At the DFT (r2SCAN) level, GdSeO₃Cl [No. 62] shows a largest local magnetic moment (spin contribution) of 6.914 μB.
According to DFT (r2SCAN), the (010) surface of Fe2Nb2O7 [C2/m] (12.1 Å film) has a largest local magnetic moment (spin contribution) of 3.577 μB.
According to MS-PBEl, BaCuCrTeS2 [P21/m] has a largest local magnetic moment (spin contribution) of 3.111 μB.
According to hybrid DFT (HSE06), the MnNi₃Zn₂ (101̄0) surface [No. 164] (t_film = 3.5 Å) (remark: doubtful: the result may have an error that comes from the set-up or the analysis) has a largest local magnetic moment (spin contribution) of 4.145 μB.
According to DD-r2SCANH, a neutral Ti vacancy (site 2 of 2) in HfTi2SiO8 [Imm2] (48-atom cell) (remark: doubtful: the cell's symmetry or starting geometry may have kept it from a lower structure) has a largest local magnetic moment (spin contribution) of 0.580 μB.
At the BEEF-vdW level, VNbO4 [I41/a] shows a largest local magnetic moment (spin contribution) of 1.771 μB.
At the hybrid DFT (HSE06) level, the BaCrS₃ (101̄0) surface [No. 194] (t_film = 5.7 Å) shows a largest local magnetic moment (spin contribution) of 2.422 μB.
At the HISS level, the LaCrS₃ (001) surface [No. 62] (t_film = 19.4 Å) shows a largest local magnetic moment (spin contribution) of 3.042 μB.
At the r2SCAN+rVV10 level, Ni₂VPO₇ [No. 8] shows a largest local magnetic moment (spin contribution) of 1.682 μB.
According to hybrid DFT (HSE06), the CoNi (001) surface [No. 62] (t_film = 9.9 Å) has a largest local magnetic moment (spin contribution) of 2.302 μB.
At the DFT-PBEsol level, Mn₂ZrWO₈ [No. 65] (remark: not the ground state) shows a largest local magnetic moment (spin contribution) of 3.304 μB.
According to MS-B86bl, a (100)-oriented slab of Na₃CrO₄ (≈10-Å-thick layer with the outermost O substituted by S, indices in the ordered crystal's lattice basis) has a largest local magnetic moment (spin contribution) of 1.071 μB.
At the EV93 level, LiRaFeF₆ [No. 149] shows a largest local magnetic moment (spin contribution) of 4.192 μB.
According to r2SCAN+rVV10, the (11-20) surface of ZnMoF6 [R-3] (7.8 Å film) has a largest local magnetic moment (spin contribution) of 1.846 μB.
At the TASK level, NpOSe [P4/nmm] shows a largest local magnetic moment (spin contribution) of 3.366 μB.
At the ωB97X level, a neutral interstitial F atom in Gd₃FeAlS₇ [No. 173] (24-atom simulation cell) shows a largest local magnetic moment (spin contribution) of 6.846 μB.
At the HISS level, the VOF (100) surface [No. 62] (t_film = 10.5 Å) shows a largest local magnetic moment (spin contribution) of 1.722 μB.
According to hybrid DFT (HSE06), neutral antisite B on the S sublattice (site 2 of 4) in CaB₂S₄ [No. 9] (42-atom simulation cell) (remark: doubtful: the result may have an error that comes from the set-up or the analysis) has a largest local magnetic moment (spin contribution) of 0.227 μB.
At the DFT (r2SCAN) level, the Ba₂RuO₂Se₂ (010) surface [No. 12] (t_film = 8.0 Å) shows a largest local magnetic moment (spin contribution) of 1.284 μB.
At the DFT-PBEsol level, RbRuF₆ [No. 166] shows a largest local magnetic moment (spin contribution) of 1.723 μB.
According to hybrid DFT (HSE06), CsTbS2 [R-3m] has a largest local magnetic moment (spin contribution) of 5.900 μB.
At the HISS level, a neutral Sc self-interstitial in ScMnAsO [No. 129] (32-atom simulation cell) shows a largest local magnetic moment (spin contribution) of 4.249 μB.
According to SCAN0, Mg substituting for Ga in InGa2As2Sb [I-4m2] (1 in 10) has a largest local magnetic moment (spin contribution) of 0.108 μB.
According to DFT-PBEsol, Mo substituting for Al in delafossite AgAlO2 [R-3m] (1 in 7) (remark: doubtful: two programs disagree under PBEsol) has a largest local magnetic moment (spin contribution) of 1.444 μB.
According to HSE06+D3(BJ), a two-dimensional crystal of VSn₃SSe₇ [No. 8] (2-layer) has a largest local magnetic moment (spin contribution) of 1.429 μB.
According to HSE12s, the Ca₂RhF₈ (001) surface [No. 12] (t_film = 12.7 Å) has a largest local magnetic moment (spin contribution) of 0.706 μB.
According to DFT (r2SCAN), a neutral Zn vacancy in ZnAl₂SeTe₃ [No. 1] (35-atom simulation cell) has a largest local magnetic moment (spin contribution) of 0.298 μB.
At the DFT (r2SCAN) level, MgVO₂ [No. 141] shows a largest local magnetic moment (spin contribution) of 2.298 μB.
According to r2SCAN+rVV10, AuSi₁₅C₁₆ [No. 8] has a largest local magnetic moment (spin contribution) of 0.384 μB.
At the r2SCAN+rVV10 level, MnGa₂S₂Se₂ [No. 1] shows a largest local magnetic moment (spin contribution) of 4.400 μB.
At the AM05 level, a neutral H self-interstitial in CsH₄AlO₂F₄ [No. 15] (24-atom simulation cell) (remark: doubtful: differences from other cells or methods may come from unequal k-meshes, smearings or other settings) shows a largest local magnetic moment (spin contribution) of 0.364 μB.
At the hybrid DFT (HSE06) level, the K₂AuCoO₄ (010) surface [No. 38] (t_film = 11.1 Å) shows a largest local magnetic moment (spin contribution) of 1.747 μB.